Computed values

formula & symmetry & functional & remark & energy of formation [eV per atom] & experiment \\
\hline
FrCs2I3Br6 & C2/m & DFT (PBEsol) & - & -1.2 & - \\
ZnAlAsSe & R3m, rhombohedral & MS2 & doubtful: it includes the strain energy of another functional's geometry & -0.6 & - \\
La4Sc4SeS & C2/m, monoclinic & rev-vdW-DF2 & doubtful: it includes the strain energy of another functional's geometry & -0.6 & - \\
Au5SiSb & P4/mmm, tetragonal & vdW-DF2 & - & 0.1 & - \\
LiZrIrSn & F-43m, cubic & PET-OMAD-S (machine-learned potential) & - & -0.8 & - \\
BaSr3Mg2As4 & Cm, monoclinic & DFT (PBEsol) & - & -1.1 & - \\
MnCu2Ga & P4/mmm, tetragonal & BLYP & not the ground state; doubtful: it includes the strain energy of another functional's geometry & 0.0 & - \\
Ca3MoO6 & R3, rhombohedral & DFT (PBEsol) & - & -2.8 & - \\
KNa5H4F2 & Cmmm, orthorhombic & DFT (PBEsol) & - & -1.0 & - \\
GeS2 & P2_1, monoclinic & r²SCAN+SOC & - & -0.3 & GeS2 (phase not stated): formation enthalpy -125.4 kJ/mol (298 K) \\
Sr6SiGeO2 & Imm2, orthorhombic & r²SCAN+D3(BJ) & doubtful: it includes the strain energy of another functional's geometry & -1.6 & - \\
Zr2As2O & C2/m, monoclinic & DFT-LDA & doubtful: it includes the strain energy of another functional's geometry & -1.7 & - \\
Nb4Au & I4/m, tetragonal & HSE06 hybrid DFT & - & 0.0 & - \\
chalcopyrite Ga2AsP & I-42d & r2SCAN meta-GGA & - & -0.5 & - \\
Mo6BGe2 & P-31m, trigonal & LAK & doubtful: it includes the strain energy of another functional's geometry & 0.3 & - \\
Li4CuAsBrCl & Imm2 & r2SCAN meta-GGA & - & -1.1 & - \\
Ir2B3 & P6_3/mmc, hexagonal & r2SCAN meta-GGA & - & -0.1 & - \\
AlGaNP & P1, triclinic & r2SCAN meta-GGA & doubtful: it includes the strain energy of another functional's geometry & -0.6 & - \\
CsNaIn2Br4 & P2/m, monoclinic & MACE-MPA-0 (machine-learned potential) & - & -1.3 & - \\
Cs2NaZnF6 & Fm-3m, cubic & PET-MAD-S 1.6 (machine-learned potential) & - & -2.7 & - \\
Y2Ge2O7 & P2_1/m, monoclinic & DFT-LDA & doubtful: it includes the strain energy of another functional's geometry & -2.9 & - \\
Sc3As2S & Immm, orthorhombic & SOGGA11 & - & -1.8 & - \\
Li2CS3 & P2_1/m, monoclinic & DFT-LDA & doubtful: it includes the strain energy of another functional's geometry & -0.5 & - \\
LaCuAs2 & R-3m, rhombohedral & HSE06 hybrid DFT & doubtful: it includes the strain energy of another functional's geometry & -0.6 & - \\